Crystal  Case  Method  Remark  Energy relative to the bulk rutile (P42/mnm) phase [meV per cation]  Energy of the crystal that it was cut from relative to the bulk rutile (P42/mnm) phase [meV per cation]
free-standing slab model of the anatase (I41/amd) TiO$_2$ (001) surface containing 2 cation layers  before adsorption  HSE06 on r²SCAN+rVV10 geometries  not checked against measurements; these methods wrongly put other TiO2 phases below rutile  844.0  -91.7